Task: estimate the PBEsol+SOC result for FeCoNiZnN (Pmmm).
Answer: density of states within about 0.4 eV of the Fermi energy 0.959 states/eV per atom, highest spin moment of any atom 2.062 μ_B and largest orbital moment magnitude on any atom 0.021 μ_B

Q: What does PET-OMat-S (machine-learned potential) give for ordered chalcopyrite ZnSnP2 (ε_[110] = +3%, uniaxial)?
A: The mean atomic volume is 24 Å³ per atom.

In the lab, KCN (Fm-3m) shows a static permittivity of 6.15 (298 K, at 2 MHz).
Q: What does LDA give for KCN (Pmmn)?
A: The static k value is 4.

Q: What does r2SCAN give for ordered TiSi0.5Ge1.5 (Amm2)?
A: The volumetric mass density is 6.071 g/cm3, the average nearest-neighbour interatomic distance is 2.722 angstrom, the a is 4.689 angstrom, the b is 4.703 angstrom, the c is 8.475 angstrom and the avg. NN distance at the Ti site (10 neighbors) is 2.754 angstrom.

Q: What does r2SCAN give for Ti3MoCN3 (R3m)?
A: The calculated band gap is 0.0 eV.

Q: What does HSE06 give for CsFeF6 (R-3m) (on the lattice of FrFeF6)?
A: The average nearest-neighbour interatomic distance is 1.934 angstrom and the avg. NN distance at the Cs site (12 neighbors) is 3.325 angstrom.

Task: estimate the PBEsol result for Mg2ZrCu4Ge (P4/mmm) (remark: without LO-TO splitting).
Answer: highest phonon wavenumber at q = 0 (without LO–TO splitting) 315 cm^-1

Task: estimate the PBEsol result for NaAgTiF6 (P312) (remark: doubtful).
Answer: m_h* (harmonic average over directions) 8.351 mₑ

Task: estimate the PBEsol result for InAlGaAs2P (Cm).
Answer: E_f -0.3 eV atom⁻¹

Task: estimate the PBEsol result for TaW2 (Fd-3m).
Answer: E_f 0.1 eV atom⁻¹

Task: estimate the r2SCAN result for In3Al2GaP6 (C2/m).
Answer: density of states within about 0.4 eV of the Fermi energy 0.428 states/eV per atom

Q: What does EAM (force field) give for NiAu8 (I4/mmm)?
A: The mean atomic volume is 16 Å³ per atom.